First-principles data

| Crystal | Symmetry | Case | Theory | Formation enthalpy [eV] |
|---|---|---|---|---|
| WNi₆Ga | P4/mmm | neutral Ga-site vacancy, 32-atom supercell, elemental reference states | r2SCAN meta-GGA | 2.05 |